Calculated properties

Q: What does DFT-PBEsol give for Rb2NaInI3Cl (Pm, monoclinic)?
A: The average electron effective mass is 0.52 m_e.

Q: What does mTASK give for InGa5Sb6 (P-4m2)?
A: The average electron effective mass is 0.03 m_e.

Task: estimate the MS1 result for ZrPbO4 (I41md, tetragonal).
Answer: average electron effective mass 0.27 m_e

Q: What does rMGGAC give for SrIrO6I (P312, trigonal)?
A: The average electron effective mass is 0.94 m_e.

Task: estimate the DFT (r2SCAN) result for Fr2Li3I4Br (C2/m, monoclinic).
Answer: average electron effective mass 0.32 m_e

Task: estimate the DFT-PBEsol result for Ag2SbAlS4 (I-4, tetragonal).
Answer: average electron effective mass 0.69 m_e

Q: What does r2SCAN+D3(BJ)-ATM give for YScGa2N4 (P4mm, tetragonal) (remark: doubtful)?
A: The average electron effective mass is 0.33 m_e.

Task: estimate the DFT (r2SCAN) result for BaMg2S3 (P-3m1, trigonal).
Answer: average electron effective mass 0.51 m_e

Task: estimate the PBEsol+U result for CdHgZn2S4 (R3m, rhombohedral).
Answer: average electron effective mass 0.12 m_e

Task: estimate the DFT-PBEsol result for ZrSn2O6 (P-31m).
Answer: average electron effective mass 0.38 m_e

Task: estimate the hybrid DFT (HSE06) result for RbLiSe (P-6m2, hexagonal).
Answer: average electron effective mass 0.30 m_e

Q: What does DFT-PBEsol give for B4PAsSb2 (Amm2)?
A: The average electron effective mass is 0.31 m_e.